DFT results

Crystal  Space group  Case  Method  Remark  Result
zircon-type HfSiO4  -  interstitial Au atom  DFT (r2SCAN)  -  Bader charge of the Au atom (defect charge +3) 1.08 e; Bader charge of the Au atom (defect charge +2) 0.71 e; Bader charge of the Au atom (defect charge +1) 0.31 e; Bader charge of the Au atom (defect charge -1) -0.61 e
Al3InP4  P-43m  Au incorporated on the Al sublattice, an ordered alloy  DFT (r2SCAN)  this charge state isn't settled  Bader charge of the Au atom (defect charge 0) -0.12 e
ferroelectric NbLiO3  -  Au incorporated on the Li sublattice  DFT (r2SCAN)  -  Bader charge of the Au atom (defect charge +4) 1.72 e; Bader charge of the Au atom (defect charge +2) 1.23 e; Bader charge of the Au atom (defect charge 0) 0.54 e